Calculated properties

1. GaN (gallium(III) nitride), Pt substituting for Ga, -1 charge state with 2 unpaired e⁻: DFT (PBEsol) (remark: its small supercell probably lowers the symmetry) distance between Pt and its nearest N neighbour 2.05 Å, spring constant for stretching between platinum and the closest nitrogen atom 8.0 eV/Å², Pt–N distance (2nd to 4th nearest N atoms) 2.18 Å, Pt–N stretching force constant for the 2nd to 4th nearest N atoms 5.2 eV/Å²
2. TiSi<sub>2</sub> (titanium disilicide) (Fddd), random substitution of silicon by chlorine, c = 11.9/100 per lattice site, or 18% relative to Si sites only: DFT (PBEsol) RMS atomic displacement from lattice sites 0.21 Å, ε₁,max over all cells, relative to the perfect crystal at equal volume, ±2 points 2.0 %